DFT results

compound  space group  method  remark  E_form [eV atom⁻¹]
TaV3Co4Ge4  Cm  DFT (r2SCAN)  -  -0.27
CdP₂  R3m  rSCAN  doubtful: it includes the strain energy of another functional's geometry  0.12